DFT results

Task: estimate the PBEsol result for W7Ti in P-4m2, No. 115.
Answer: resistivity from phonons at 300 K (in the basal plane) 31.33 μΩ cm, resistivity from phonons at 300 K (along c) 35.89 μΩ cm, electron-phonon coupling constant λ 0.479 and electrons' mean free path at 300 K 5.162 nm

Task: estimate the PBE result for pyrite FeS2 in Pa-3, No. 205 (at 10 gigapascals).
Answer: calculated smallest direct gap 0.412 eV